First-principles data

| Compound | Space group | System | Method | Frequency at 50% cumulative lattice thermal conductivity for 100 nm grains [cm-1] | Frequency at 90% cumulative lattice thermal conductivity for 100 nm grains [cm-1] |
|---|---|---|---|---|---|
| F₆Mn₂Zn | P4₂/mnm | at 300 kelvin | r²SCAN+U | 87 | 207 |
| CdMg₃₀O₃₂Zn | P4/mmm | at 600 kelvin | r²SCAN | 131 | 371 |
| magnesium hexafluoroantimonate | P1̄ | at 300 kelvin | r²SCAN+rVV10 | 52 | 244 |
| ClH₂O₆RbSe₂Zn | P2/c | at 300 kelvin | r²SCAN | 39 | 190 |